Calculated properties

[LAK on r2SCAN geometries] amorphous In-Ga-Zn-O (In:Ga:Zn = 4:2:3), Zn atom (bonded to 4 O; 2.90 Å from the defect) at interstitial H (charge -1; as a hydroxyl; nearest metals Zn at 2.5 Å, In at 2.5 Å, In at 2.5 Å, In at 2.7 Å and Zn at 2.9 Å) (remark: such values missed their lab check; a learned potential made the glass; it may ionize in a larger cell; metals trap two of the electrons, and in HSE06 such forms are almost never as stable as charge +1; the sign means little, as η is near 1): ⁶⁷Zn NQCC (C_Q) = -12.1 MHz
[r2SCAN+rVV10] bilayer of MoSSe (S-Mo-Se from the bottom) on WSe2 with its upper layer shifted 1/6 of the cell's long diagonal from AbA AbA stacking, sites lettered from the bottom, anions in capitals, strained to a common lattice, AbA BcB is at 1/3 (remark: not checked against measurements): relative energy with respect to AbA BcB stacking = 48.82 meV per unit cell, distance from the top atomic plane of the lower layer to the bottom atomic plane of the upper layer = 3.519 Å, ΔV (top vacuum − bottom vacuum) = 636.0 mV
[HSE06-D3(BJ)//r2SCAN+rVV10] non-crystalline HfF4, reaction Hf* + 4 F* + SiCl4(g) → Hf vacancy + HfF3Cl(g) + SiFCl3(g) at a top Hf atom (originally bonded to 6 F), surface unit cell of 1.39 nm² (remark: r2SCAN+rVV10 missed its lab check on which materials etch; one site of one small amorphous model): overall reaction energy, normalised to the number of atoms removed = 2.41 eV
[DFT (r2SCAN)] an SnS-type monolayer of SnSe, at +2% strain along the armchair axis with the other axis held, relaxed from a polar start (remark: not checked against measurements): VB edge position relative to E_vac on the upper side = -4.833 eV, CB edge position vs. top vacuum level = -3.272 eV
[hybrid DFT (HSE06)] polar orthorhombic (Pca21) HfO2 with Ca on 3.12% of the cation sites and Nb on 6.25% of the cation sites, stress-free, one quasi-random Hf29Nb2CaO64 cell (remark: not checked against measurements): calculated Eg (counting any defect levels) = 4.72 eV
[r2SCAN+SOC + Boltzmann transport with a constant mean free path] ZrCu in P21/m, r2SCAN structure, axes a < b < c (remark: not checked against measurements; the lattice has imaginary phonons at 295 K in one or more functionals): transverse orbital magnetoresistance Δρ/ρ at Bλ = 100 T nm (averaged over three axes) = 1.4 %, transverse orbital magnetoresistance Δρ/ρ at Bλ = 1000 T nm (averaged over three axes) = 38 %, orbital Δρ/ρ (B ∥ I, three-axis average, Bℓ = 100 T nm) = 0.50 %, orbital Δρ/ρ (B ∥ I, three-axis average, Bℓ = 1000 T nm) = 11 %
[detailed balance with unit sticking on optB88-vdW//rev-vdW-DF2] MoH2Cp2 adsorbed on Si-terminated Mo5Si3(110) (remark: the same calculation in rev-vdW-DF2 missed its lab check on binding energies): log10 k_des(200 °C) in s⁻¹ = 1.0, log10 k_des(300 °C) in s⁻¹ = 3.9, log10 k_des(400 °C) in s⁻¹ = 5.9
[HSE06//r2SCAN+rVV10] 4H-SiC(0001), with one H on each top Si atom, after adsorbing 2.0 O per nm², reaction 1/2 O2(g) → O(surface), 0.98 nm² cell (remark: r2SCAN+rVV10 missed its lab check on metals; a rebuilt layer, which a real surface needn't reach; on the hexagonally stacked one of this polytype's two terraces): average reaction energy from zero to this coverage = -3.40 eV, mean differential reaction energy over the coverage step from 1.0 per nm² to this coverage = -3.47 eV
[ωB97M-V//ωB97X-D3(BJ)] gas-phase dissociation SiCl3(OMe)⁺ → SiCl3⁺ + OCH3 (remark: not checked against measurements): fragmentation energy at 0 K = 2.18 eV
[r2SCAN+rVV10] charge-compensated Er-doped tetragonal ZrO2 (P42/nmc) with Er on 6.25% of cation sites and vacancies on 1.56% of O sites, coherent with the (001) plane of the polar phase at 0% biaxial strain, in its own most stable orientation, one SQS supercell (Zr30Er2O63) (remark: not checked against measurements): direction-averaged optical permittivity = 5.01
[DFT (r2SCAN)] boundary in a bicrystal of WC-type MoP twinned on (41-53) (remark: not checked against measurements): excess energy of the grain boundary per unit area = 1.928 J/m^2, areal excess volume = 0.31 Å
[collision theory for hard spheres 5 Å across] the gas-phase oxidative addition Ru(PhEt) + SiH4 → RuH(PhEt)(SiH3), PhEt: ethylbenzene (remark: not checked against measurements; no saddle was found, and the real rate may be far lower; needs a change of spin, so may be far slower; may be far slower at low pressure): log10 of the upper limit to the high-pressure rate constant (cm³ molecule⁻¹ s⁻¹) for the triplet pathway at 100 °C = -9.4, log10 of the upper limit to the high-pressure rate constant (cm³ molecule⁻¹ s⁻¹) for the triplet pathway at 200 °C = -9.3, log10 of the upper limit to the high-pressure rate constant (cm³ molecule⁻¹ s⁻¹) for the triplet pathway at 300 °C = -9.3, log10 of the upper limit to the high-pressure rate constant (cm³ molecule⁻¹ s⁻¹) for the triplet pathway at 400 °C = -9.3
[one-shot HSE06 on r2SCAN+rVV10 orbitals and geometries] unsupported (111) nanosheet of 5 cation layers taken from the cubic P-43m polymorph of HfO2, O → 2 F substitution, 2 per 44 Å² on each side (remark: not checked against measurements; the film left that phase as it relaxed, and what it became depends on the search; the k-mesh can miss a band edge): E_vac − E_VBM averaged over both surfaces = 10.16 eV, electron affinity χ (two-surface average) = 3.45 eV, calculated Eg (counting any surface states) = 6.71 eV
[RPBE//PBE0-D3(BJ)] gas-phase reaction HCHO → HCO + H (remark: not checked against measurements): ΔH_rxn at 298 K = 342.9 kJ mol⁻¹
[PBEsol + Boltzmann transport with a constant mean free path] YCuIn in No. 189, structure optimized with r2SCAN (remark: the same calculation in r2SCAN missed its lab check; so anisotropic that a polycrystal's value can lie far from the mean): apparent carrier density 1/(e·abs(⟨RH⟩)) at 295 K = 1.00 ×10²² cm⁻³, Hall mobility per nm of mean free path at 295 K = 3.21 cm²/(V s)
[HISS] interstitial oxygen in amorphous indium zinc oxide (In:Zn = 2:1), at a site where it rests at charge 0 as a peroxide ion, with O bonded to In at 2.22 Å, In at 2.25 Å, and O bonded to In at 2.22 Å, In at 2.31 Å, Zn at 2.40 Å (remark: a learned potential made the glass; not checked against measurements, and a related check on crystals missed; a single hole may be bound too weakly; one site in one model): effective electron correlation energy (U) = -1.06 eV